Simulation summary

When an O atom (bonded to 2 In and 1 Zn; 3.44 Å from the defect) at interstitial H (charge -1; as H on metal; nearest metals In at 1.7 Å, Ga at 2.4 Å, In at 2.6 Å, In at 3.1 Å and In at 3.2 Å) in amorphous InGaZnO4 is calculated with r²SCAN (remark: not checked against measurements; a learned potential made the glass; usually not the lowest form at this charge; without the cell's charged background, about 0.2 eV higher per unit of positive charge; with the core hole its sign may differ), the initial-state O 1s binding-energy shift (relative to its element's mean in the defect-free film) is -0.33 eV and the initial-state O 1s binding-energy shift (relative to the same atom without the defect) is 0.13 eV.